Relaxed structures from a DFT study of N on Te's site at the Cd core of the 30° Shockley partial in CdTe (F-43m)

They can include metastable forms and reference structures, such as a clean host or a free molecule. Learned potentials proposed many of the starting structures, and made any amorphous part.

The defect in the dipole's cell (Cd288NTe287, charge -1), relaxed in r2SCAN:
576
Lattice="24.8616 -22.7179 1.0841 23.4425 22.7179 -1.3517 0 0 18.5481" pbc="T T T"
Cd 33.189 11.856 -0.673
Te 30.523 10.88 -0.555
Cd 17.073 11.809 -0.562
Te 17.091 14.678 -0.578
Te 19.807 7.069 -0.489
Te 27.889 7.087 -0.459
Cd 30.55 8.053 -0.541
Te 22.474 10.851 -0.485
Cd 25.152 11.804 -0.488
Te 25.17 14.644 -0.456
Cd 19.796 15.568 -0.471
Cd 27.849 15.612 -0.503
Cd 27.966 4.254 -0.37
Cd 22.485 8.006 -0.45
Te 19.871 18.415 -0.381
Te 27.893 18.446 -0.415
Cd 22.561 19.383 -0.368
Cd 33.597 0.493 -0.214
Cd 17.449 0.377 -0.056
Cd 25.534 0.468 -0.142
Te 20.364 -4.255 0.128
Cd 23.023 -3.31 0.06
Cd 31.132 -3.34 0.095
Te 36.626 -4.189 0.188
Te 17.772 -8.05 0.345
Cd 36.605 -7.059 0.32
Cd 15.049 -3.253 0.346
Cd 12.424 -7.088 0.613
Cd 39.335 -3.335 0.616
Te 9.743 -8.046 0.73
Te 12.403 -4.29 0.691
Te 39.618 -0.475 0.77
Te 47.519 -0.487 0.844
Cd 7.135 -3.286 0.851
Cd 44.851 0.475 0.887
Te 7.225 -0.452 0.969
Cd 4.586 0.496 1.093
Cd 39.977 4.29 1.217
Te 4.862 3.331 1.331
Cd 7.586 4.251 1.341
Te 7.65 7.106 1.443
Te 39.934 7.11 1.389
Cd 37.257 0.714 1.511
Te 13.114 3.182 1.617
Te 37.26 3.476 1.604
Cd 10.367 7.984 1.554
Cd 34.559 8.09 1.591
Te 34.543 10.907 1.629
Cd 13.064 11.803 1.641
Te 15.756 7.047 1.733
Cd 15.773 4.178 1.783
Cd 31.961 4.276 1.834
Te 31.91 7.1 1.77
Cd 18.432 8.001 1.818
Te 18.427 10.862 1.767
Te 26.503 10.867 1.83
Cd 21.115 11.786 1.83
Cd 29.176 11.83 1.769
Te 29.181 14.66 1.808
Te 21.265 3.307 1.937
Te 23.857 7.083 1.876
Cd 26.529 8.03 1.857
Te 21.14 14.635 1.85
Cd 23.825 15.59 1.861
Te 23.881 18.432 1.948
Cd 26.569 19.402 1.91
Cd 13.587 0.308 1.988
Te 29.326 3.288 1.95
Cd 23.933 4.242 1.966
Cd 29.565 0.461 2.139
Te 26.906 -0.488 2.179
Te 34.883 -0.512 2.185
Cd 21.515 0.477 2.173
Te 18.878 -0.485 2.258
Cd 24.368 -18.457 2.439
Te 24.394 -4.256 2.381
Te 32.505 -4.266 2.439
Cd 27.066 -3.324 2.368
Te 21.681 -19.422 2.501
Te 24.462 -15.618 2.529
Cd 27.148 -14.665 2.501
Te 27.175 -11.82 2.525
Cd 29.863 -10.887 2.539
Te 21.79 -8.038 2.542
Te 29.855 -8.037 2.494
Cd 24.461 -7.093 2.482
Cd 32.545 -7.126 2.548
Cd 35.203 -3.376 2.477
Cd 19.014 -3.311 2.453
Cd 19.164 -14.648 2.61
Te 35.243 -11.864 2.621
Cd 21.821 -10.869 2.567
Te 16.378 -4.296 2.629
Te 19.148 -11.825 2.664
Te 37.94 -8.044 2.656
Cd 16.428 -7.108 2.673
Cd 13.779 -10.868 2.85
Te 13.761 -8.056 2.914
Cd 40.636 -7.134 2.852
Te 40.677 -4.271 2.942
Cd 43.393 -3.37 3.022
Cd 11.126 -3.287 3.039
Cd 8.415 -7.085 3.058
Te 8.44 -4.264 3.152
Te 43.563 -0.521 3.225
Cd 40.943 0.499 3.167
Te 11.183 -0.481 3.335
Cd 8.57 0.528 3.274
Te 3.229 -0.472 3.397
Cd 0.57 0.474 3.441
Te 41.158 3.302 3.597
Te 8.941 3.34 3.668
Cd 38.609 8.075 3.719
Cd 11.712 4.178 3.867
Cd 35.87 4.397 3.923
Te 11.696 7.047 3.897
Te 35.911 7.196 3.917
Cd 14.391 7.964 4.049
Te 14.4 10.839 3.977
Cd 33.193 11.852 3.957
Te 17.21 3.287 4.147
Cd 30.554 8.05 4.091
Te 30.527 10.878 4.078
Cd 17.082 11.785 4.093
Te 17.107 14.645 4.1
Cd 27.844 15.614 4.133
Te 33.291 3.315 4.175
Cd 19.878 4.236 4.244
Te 19.807 7.087 4.154
Te 27.893 7.083 4.173
Cd 22.489 8.014 4.191
Te 22.471 10.859 4.154
Cd 25.15 11.81 4.15
Te 25.163 14.65 4.179
Cd 19.803 15.567 4.175
Te 27.888 18.448 4.219
Te 25.311 3.297 4.292
Cd 27.968 4.249 4.261
Te 19.859 18.416 4.265
Cd 22.554 19.376 4.277
Te 14.906 -0.509 4.497
Te 22.885 -0.479 4.499
Te 30.883 -0.509 4.496
Cd 25.54 0.466 4.485
Cd 33.499 0.51 4.482
Cd 17.526 0.474 4.58
Cd 28.386 -18.452 4.736
Te 28.43 -4.264 4.702
Cd 23.033 -3.312 4.696
Cd 31.112 -3.349 4.741
Te 25.686 -19.409 4.756
Cd 20.399 -18.457 4.836
Te 28.481 -15.605 4.818
Cd 31.182 -14.677 4.85
Cd 25.831 -10.878 4.843
Te 25.81 -8.037 4.807
Cd 28.49 -7.108 4.806
Te 20.378 -4.265 4.77
Te 20.462 -15.623 4.931
Cd 23.14 -14.662 4.854
Te 23.152 -11.824 4.885
Te 31.211 -11.822 4.862
Cd 33.912 -10.915 4.942
Te 33.916 -8.047 4.878
Cd 20.44 -7.092 4.865
Te 36.619 -4.205 4.85
Cd 15.033 -3.289 4.946
Cd 17.809 -10.878 4.992
Te 17.779 -8.059 4.986
Cd 36.601 -7.086 4.963
Te 15.133 -11.824 5.147
Cd 12.428 -7.101 5.253
Cd 39.326 -3.364 5.275
Te 9.745 -8.048 5.365
Te 12.401 -4.293 5.35
Cd 7.133 -3.291 5.481
Te 47.55 -0.496 5.501
Te 7.223 -0.454 5.594
Te 39.613 -0.493 5.562
Cd 44.895 0.465 5.567
Cd 4.577 0.495 5.726
Cd 12.499 0.302 5.831
Cd 39.949 4.346 5.949
Te 4.863 3.329 5.967
Cd 7.595 4.244 5.998
Te 39.932 7.153 6.043
Te 7.652 7.1 6.089
Cd 37.236 0.742 6.192
Te 13.033 3.172 6.186
Te 37.241 3.5 6.246
Cd 10.374 7.964 6.237
Cd 34.551 8.118 6.247
Te 34.543 10.929 6.272
Cd 13.059 11.806 6.284
Cd 15.743 4.086 6.443
Te 15.734 6.985 6.379
Te 31.908 7.112 6.411
Te 18.419 10.841 6.425
Cd 29.179 11.823 6.404
Te 29.179 14.653 6.44
Cd 31.941 4.289 6.486
Te 23.865 7.08 6.51
Cd 18.402 7.974 6.466
Cd 26.536 8.026 6.493
Te 26.506 10.862 6.462
Cd 21.106 11.778 6.472
Te 21.136 14.629 6.499
Cd 23.821 15.587 6.504
Cd 26.567 19.4 6.55
Te 21.276 3.305 6.576
Te 29.312 3.29 6.593
Cd 23.944 4.239 6.605
Te 23.878 18.43 6.593
Te 26.878 -0.492 6.826
Te 34.865 -0.506 6.823
Cd 21.53 0.473 6.807
Cd 29.528 0.464 6.802
Te 18.891 -0.479 6.89
Te 24.391 -4.257 7.025
Cd 27.063 -3.327 7.015
Cd 24.372 -18.457 7.084
Cd 27.147 -14.663 7.139
Te 29.854 -8.036 7.131
Cd 24.46 -7.093 7.125
Te 32.5 -4.264 7.077
Cd 35.196 -3.373 7.144
Cd 19 -3.309 7.073
Te 21.686 -19.425 7.158
Te 24.461 -15.617 7.167
Te 27.174 -11.819 7.162
Cd 21.825 -10.864 7.21
Cd 29.862 -10.886 7.176
Te 21.789 -8.034 7.186
Cd 32.543 -7.124 7.186
Cd 19.175 -14.637 7.263
Te 35.243 -11.878 7.273
Te 19.15 -11.816 7.308
Te 37.939 -8.042 7.302
Cd 16.43 -7.092 7.302
Te 16.365 -4.284 7.26
Cd 13.792 -10.878 7.483
Cd 40.634 -7.13 7.51
Te 13.768 -8.063 7.552
Te 40.669 -4.268 7.61
Cd 8.413 -7.093 7.696
Cd 43.387 -3.371 7.678
Cd 11.085 -3.227 7.665
Te 8.426 -4.274 7.786
Te 43.562 -0.522 7.886
Cd 8.636 0.424 7.903
Te 3.232 -0.473 8.04
Cd 40.939 0.483 7.981
Cd 0.571 0.473 8.11
Te 11.227 -0.494 8.153
Te 8.925 3.281 8.313
Te 41.156 3.301 8.273
Cd 38.61 8.078 8.392
Cd 11.698 4.043 8.524
Cd 35.857 4.412 8.578
Te 11.707 6.961 8.552
Te 35.908 7.208 8.562
Te 14.396 10.842 8.616
Cd 33.193 11.852 8.608
Cd 14.375 7.964 8.676
Cd 30.554 8.052 8.739
Te 30.526 10.879 8.719
Cd 17.074 11.807 8.738
Te 17.2 3.234 8.791
Te 33.282 3.322 8.815
Te 19.809 7.068 8.785
Te 27.894 7.084 8.815
Cd 22.488 8.004 8.823
Te 22.475 10.849 8.787
Cd 25.154 11.802 8.783
Te 25.171 14.642 8.811
Te 17.091 14.674 8.773
Cd 19.793 15.575 8.818
Cd 27.85 15.61 8.767
Te 25.314 3.296 8.937
Cd 19.853 4.214 8.872
Cd 27.971 4.25 8.914
Te 19.855 18.422 8.918
Te 27.894 18.444 8.854
Cd 22.547 19.385 8.919
Te 14.866 -0.561 8.967
Te 22.882 -0.477 9.147
Te 30.876 -0.51 9.138
Cd 25.539 0.466 9.144
Cd 33.487 0.518 9.13
Cd 17.451 0.376 9.217
Te 28.437 -4.263 9.343
Cd 23.023 -3.31 9.335
Te 25.685 -19.409 9.402
Cd 28.385 -18.451 9.372
Te 25.816 -8.036 9.446
Cd 28.497 -7.107 9.448
Te 20.364 -4.255 9.403
Cd 31.122 -3.349 9.391
Cd 20.4 -18.46 9.497
Te 28.477 -15.604 9.456
Cd 23.143 -14.663 9.494
Cd 31.175 -14.667 9.484
Te 23.156 -11.825 9.525
Te 31.212 -11.813 9.499
Cd 25.835 -10.878 9.483
Te 33.919 -8.027 9.516
Cd 20.434 -7.082 9.506
Te 36.625 -4.187 9.501
Te 20.465 -15.626 9.578
Cd 17.808 -10.87 9.635
Cd 33.909 -10.89 9.572
Te 17.773 -8.05 9.622
Cd 36.603 -7.06 9.605
Cd 15.049 -3.253 9.619
Te 15.134 -11.82 9.794
Cd 12.426 -7.09 9.884
Te 9.745 -8.049 10.004
Te 12.404 -4.292 9.962
Cd 39.336 -3.334 9.958
Cd 7.135 -3.287 10.122
Te 7.225 -0.452 10.24
Te 47.508 -0.486 10.155
Cd 44.831 0.46 10.262
Te 39.634 -0.495 10.368
Cd 4.587 0.499 10.361
Te 4.865 3.334 10.602
Cd 7.588 4.259 10.613
Cd 39.956 4.29 10.66
Te 7.655 7.115 10.718
Te 39.935 7.113 10.697
Cd 37.228 0.735 10.817
Cd 10.371 7.999 10.829
Te 13.116 3.183 10.891
Te 37.231 3.495 10.879
Cd 34.559 8.096 10.912
Te 34.543 10.913 10.918
Cd 13.069 11.836 10.923
Te 15.759 7.047 11.01
Cd 29.178 11.829 11.042
Cd 15.775 4.178 11.058
Cd 31.958 4.284 11.147
Te 23.86 7.081 11.148
Te 31.908 7.107 11.056
Cd 18.437 7.995 11.095
Cd 26.532 8.029 11.131
Te 18.436 10.855 11.054
Te 26.506 10.865 11.101
Cd 21.122 11.785 11.104
Te 21.151 14.631 11.126
Te 29.183 14.66 11.079
Cd 23.834 15.586 11.133
Te 21.267 3.305 11.21
Te 29.326 3.289 11.24
Cd 23.935 4.24 11.241
Te 23.892 18.426 11.218
Cd 26.576 19.402 11.181
Cd 13.591 0.309 11.262
Cd 21.516 0.475 11.449
Te 18.878 -0.486 11.532
Te 26.907 -0.485 11.472
Te 34.856 -0.504 11.451
Cd 29.568 0.463 11.472
Cd 24.364 -18.459 11.731
Te 24.392 -4.255 11.658
Te 32.523 -4.254 11.721
Cd 19.013 -3.311 11.728
Cd 27.063 -3.322 11.65
Te 21.676 -19.43 11.818
Te 24.462 -15.618 11.809
Cd 27.149 -14.663 11.78
Te 27.18 -11.817 11.802
Cd 21.822 -10.868 11.848
Cd 29.868 -10.88 11.817
Te 21.79 -8.037 11.82
Te 29.866 -8.03 11.772
Cd 24.461 -7.092 11.762
Cd 32.556 -7.111 11.836
Cd 35.229 -3.363 11.829
Cd 19.167 -14.648 11.912
Te 19.149 -11.825 11.946
Te 35.251 -11.847 11.898
Te 37.948 -8.005 11.944
Cd 16.428 -7.107 11.948
Te 16.377 -4.295 11.903
Cd 13.782 -10.871 12.121
Te 13.761 -8.058 12.186
Cd 40.622 -7.029 12.177
Cd 8.417 -7.086 12.331
Te 40.632 -4.163 12.346
Cd 11.127 -3.287 12.309
Cd 43.362 -3.335 12.312
Te 8.441 -4.265 12.422
Cd 8.574 0.533 12.541
Te 11.185 -0.48 12.604
Te 43.43 -0.492 12.564
Te 3.25 -0.473 12.671
Cd 0.596 0.477 12.721
Te 8.946 3.345 12.938
Te 41.129 3.195 12.973
Cd 38.597 8.086 13.014
Cd 40.707 0.313 13.106
Cd 11.716 4.186 13.139
Te 11.7 7.057 13.17
Te 35.92 7.156 13.214
Te 14.405 10.854 13.249
Cd 33.191 11.857 13.243
Cd 35.918 4.346 13.28
Cd 14.395 7.977 13.322
Te 17.211 3.286 13.421
Te 19.812 7.08 13.428
Cd 30.551 8.055 13.377
Te 22.478 10.855 13.426
Te 30.524 10.882 13.356
Cd 17.084 11.805 13.366
Cd 25.156 11.808 13.422
Te 17.118 14.665 13.374
Cd 19.816 15.58 13.446
Cd 27.851 15.614 13.405
Te 33.311 3.309 13.464
Cd 19.879 4.231 13.518
Cd 27.967 4.254 13.547
Te 27.891 7.087 13.451
Cd 22.492 8.011 13.463
Te 25.171 14.647 13.451
Te 19.874 18.419 13.528
Te 27.896 18.448 13.49
Cd 22.564 19.368 13.547
Te 25.311 3.299 13.571
Te 14.905 -0.508 13.772
Te 22.885 -0.478 13.777
Te 30.958 -0.489 13.797
Cd 25.538 0.47 13.773
Cd 33.606 0.51 13.834
Cd 17.525 0.473 13.854
Te 25.703 -19.405 14.034
Cd 28.399 -18.441 14.01
Te 20.377 -4.264 14.046
Te 28.442 -4.254 13.977
Cd 23.032 -3.31 13.973
Cd 31.124 -3.332 14.018
Te 28.494 -15.593 14.094
Cd 23.125 -14.676 14.132
Cd 31.195 -14.654 14.124
Te 31.234 -11.797 14.137
Cd 25.829 -10.879 14.118
Te 25.817 -8.035 14.082
Te 33.976 -7.991 14.149
Cd 20.439 -7.091 14.142
Cd 28.497 -7.099 14.081
Te 36.787 -4.045 14.125
Cd 20.349 -18.506 14.158
Te 20.453 -15.659 14.218
Te 23.152 -11.834 14.161
Cd 33.934 -10.869 14.215
Cd 36.65 -6.931 14.233
Cd 15.031 -3.288 14.22
Cd 17.806 -10.877 14.271
Te 17.777 -8.057 14.261
Te 15.128 -11.815 14.427
Cd 12.426 -7.099 14.523
Te 9.743 -8.044 14.643
Te 12.4 -4.291 14.623
Cd 39.464 -2.652 14.609
Cd 7.138 -3.289 14.753
Te 47.578 -0.506 14.771
Cd 44.918 0.419 14.813
Te 7.239 -0.453 14.865
N 39.632 -0.464 14.869
Cd 4.597 0.501 14.998
Cd 12.495 0.303 15.102
Te 4.876 3.335 15.239
Cd 37.757 0.455 15.318
Cd 7.605 4.253 15.27
Cd 39.942 4.369 15.275
Te 39.925 7.166 15.331
Te 7.661 7.11 15.361
Te 13.032 3.173 15.458
Te 37.316 3.278 15.494
Cd 10.381 7.981 15.508
Cd 34.56 8.1 15.532
Te 34.542 10.915 15.55
Cd 13.066 11.84 15.548
Te 15.736 6.986 15.648
Cd 15.742 4.086 15.714
Te 31.908 7.108 15.689
Cd 18.404 7.971 15.735
Te 18.427 10.836 15.686
Te 26.504 10.866 15.74
Cd 21.112 11.776 15.742
Cd 29.176 11.828 15.681
Te 29.178 14.657 15.718
Cd 31.957 4.282 15.765
Te 23.862 7.082 15.787
Cd 26.532 8.03 15.768
Te 21.148 14.624 15.765
Cd 23.83 15.583 15.776
Cd 26.578 19.4 15.821
Te 21.273 3.305 15.853
Te 29.322 3.292 15.871
Cd 23.939 4.242 15.88
Te 23.893 18.424 15.861
Te 26.9 -0.486 16.102
Te 35.147 -0.431 16.079
Cd 21.525 0.473 16.082
Cd 29.556 0.463 16.078
Te 18.887 -0.479 16.164
Te 24.396 -4.254 16.298
Te 32.536 -4.24 16.341
Cd 18.998 -3.309 16.347
Cd 27.067 -3.322 16.285
Cd 35.219 -3.302 16.345
Te 21.71 -19.458 16.436
Cd 24.375 -18.454 16.356
Te 24.466 -15.615 16.44
Cd 27.151 -14.657 16.411
Te 27.182 -11.812 16.434
Cd 29.87 -10.872 16.447
Te 29.875 -8.021 16.401
Cd 24.462 -7.091 16.397
Cd 32.567 -7.101 16.444
Cd 19.172 -14.642 16.541
Te 35.254 -11.859 16.543
Cd 21.824 -10.866 16.483
Te 21.791 -8.035 16.46
Te 16.363 -4.283 16.534
Te 19.151 -11.819 16.582
Te 37.946 -8.003 16.557
Cd 16.427 -7.091 16.577
Cd 40.79 0.225 16.628
Cd 40.619 -7.027 16.73
Cd 13.781 -10.868 16.756
Te 13.763 -8.055 16.826
Te 40.663 -4.154 16.79
Cd 43.401 -3.354 16.937
Cd 11.086 -3.225 16.94
Cd 8.411 -7.087 16.972
Te 8.426 -4.269 17.062
Te 43.496 -0.508 17.097
Cd 8.639 0.426 17.181
Te 3.254 -0.474 17.308
Te 11.23 -0.492 17.428
Cd 0.599 0.478 17.367
Te 41.16 3.107 17.479
Te 8.927 3.283 17.587
Cd 38.584 8.096 17.659
Cd 11.699 4.044 17.796
Cd 35.932 4.308 17.776
Te 11.708 6.962 17.821
Te 35.918 7.127 17.818
Cd 14.376 7.965 17.943
Te 14.396 10.842 17.875
Te 17.198 3.235 18.065
Te 33.318 3.302 18.076
Cd 19.85 4.215 18.147
Te 14.865 -0.56 18.242
Te 25.31 3.299 18.209
Te 22.879 -0.477 18.418
Te 30.954 -0.499 18.391
Cd 28.397 -18.448 18.643
Te 28.448 -4.257 18.611
Te 25.701 -19.406 18.668
Cd 20.332 -18.504 18.729
Te 28.482 -15.601 18.727
Te 25.82 -8.037 18.716
Cd 28.501 -7.103 18.713
Te 20.457 -15.66 18.841
Cd 23.129 -14.677 18.764
Cd 31.179 -14.665 18.756
Te 23.154 -11.836 18.796
Te 31.214 -11.811 18.77
Cd 25.831 -10.88 18.753
Cd 33.91 -10.889 18.844
Te 33.921 -8.027 18.784
Cd 20.433 -7.082 18.777
Cd 17.804 -10.871 18.905
Te 15.124 -11.807 19.067
